Simulation summary

A Ga atom (bonded to 4 O at 1.82 to 1.87 Å) (the lower in coupling of 2 such) in amorphous Ga-Zn oxide (Ga:Zn = 5:1) (defect-free, quenched sample 8) was studied in r2SCAN (remark: such values missed their lab check; a learned potential made the glass), where its C_Q(⁷¹Ga) equals -12.7 MHz and its η (EFG) equals 0.36. Within PBEsol ΔSCF on r²SCAN+rVV10 geometries, a surface Co atom (bonded to 9 Co, and to 2 C and Co of the adsorbate; 0.2 Å above the adsorbate-free surface's top heavy atom; one of 2 alike) beside intact adsorbed CoCp2 on pristine Co(0001) (coverage 1.19 per nm²) (remark: its lab check passed, but had no case like this; partly dissociated, with a bond stretched by over 18%; its calibration, in a metal, may not carry over; at best metastable, as a reacted form is lower; about the mean of a spin-split line) is found to have a Co 2p3/2 core-level binding energy (CLBE, Fermi-level reference, aligned to one measured peak) of 778.20 eV. One NO molecule in amorphous TiSi2O6 network (at one cell's bottleneck, in a ring of 3 Ti, 4 Si and 7 O atoms, centred 2.12 Å from the nearest atom of the undisturbed glass, closest contact O to O 2.47 Å, at the transition state) was studied in r²SCAN+rVV10 (remark: a learned potential made the glass; the search can miss sites where the gas takes an electron or reacts; the top is approximate, as no saddle converged), where its rigid-host harmonic ω_max of the guest equals 1970 cm-1, its harmonic vibrational frequency of the guest's 2nd highest mode with the glass atoms frozen equals 290 cm-1, its harmonic wavenumber ν̃ of the 3rd highest guest mode in a rigid glass matrix equals 230 cm-1, its harmonic vibrational frequency of the guest's 4th highest mode with the glass atoms frozen equals 210 cm-1 and its harmonic vibrational frequency of the guest's 5th highest mode with the glass atoms frozen equals 130 cm-1. Within rev-vdW-DF2//r²SCAN+rVV10, the removal of one surface atom as TiF4(g) on SrO-terminated tetragonal SrTiO3(001), initially clean, with 7.4 HF nm⁻² adsorbed (1.21 nm² cell) (remark: not checked against measurements; a rebuilt layer, which a real surface needn't reach; an upper bound) is found to have a removal energy at the easiest site found, with any ligands taken from the surface of 5.22 eV.